According to PBEsol+DMFT, MnCoCuNi [Pmmm] has a largest lasting moment of a d shell in the paramagnet of 3.242 μB and a largest instantaneous moment of a d shell of 3.470 μB. At the PBEsol+DMFT level, Co2Ni3Cu [P4/mmm] shows a largest lasting moment of a d shell in the paramagnet of 1.045 μB, a largest instantaneous moment of a d shell of 1.669 μB and a mass enhancement of the quasiparticles of 2.447. According to PBEsol+DMFT, the (10-11) surface of Mn3Ge [P63/mmc] (6.0 Å film) has a largest lasting moment of a d shell in the paramagnet of 3.266 μB and a largest instantaneous moment of a d shell of 3.478 μB. At the PBEsol+DMFT level, Mo on the Mg site in Mg2Si [Fm-3m] (1 out of 16) shows a largest lasting moment of a d shell in the paramagnet of 1.188 μB and a largest instantaneous moment of a d shell of 2.152 μB. According to PBEsol+DMFT, RuAlO4 [P21/c] has a largest lasting moment of a d shell in the paramagnet of 2.222 μB and a largest instantaneous moment of a d shell of 2.577 μB. At the PBEsol+DMFT level, a neutral N interstitial in Ti3VTe8 [R-3m] (24-atom cell) shows a largest lasting moment of a d shell in the paramagnet of 1.674 μB and a largest instantaneous moment of a d shell of 2.380 μB. According to PBEsol+DMFT, Ca2MgCo2 [C2/m] has a largest lasting moment of a d shell in the paramagnet of 0.658 μB, a largest instantaneous moment of a d shell of 1.420 μB and a mass enhancement of the quasiparticles of 2.163. At the PBEsol+DMFT level, MnAu3(0001) [P63/mmc] (4.7 Å slab) (remark: not the ground state) shows a largest lasting moment of a d shell in the paramagnet of 4.121 μB and a largest instantaneous moment of a d shell of 4.182 μB.